First-principles data

compound, space group, theory, result
Y3Ir3Si, C2/m, DFT-r2SCAN, Y 4d partial density of states at the Fermi level per eV per Y atom 0.41; Ir 5d partial density of states at the Fermi level per eV per Ir atom 0.30; Si 3p partial density of states at the Fermi level per eV per Si atom 0.31
AlB2-type gadolinium diboride, -, DFT-r2SCAN, Gd 5d partial density of states at the Fermi level per eV per Gd atom 0.62; Gd 4f partial density of states at the Fermi level per eV per Gd atom 0.040; B 2p partial density of states at the Fermi level per eV per B atom 0.27
InTi4N2S, P-6m2, DFT-r2SCAN, In 5s partial density of states at the Fermi level per eV per In atom 0.026; In 5p partial density of states at the Fermi level per eV per In atom 0.19; Ti 3d partial density of states at the Fermi level per eV per Ti atom 0.91; N 2p partial density of states at the Fermi level per eV per N atom 0.054; S 3p partial density of states at the Fermi level per eV per S atom 0.065
Mg2Cu5Zn, P4/mmm, DFT-r2SCAN, Cu 3d partial density of states at the Fermi level per eV per Cu atom 0.074; Zn 3d partial density of states at the Fermi level per eV per Zn atom 0.007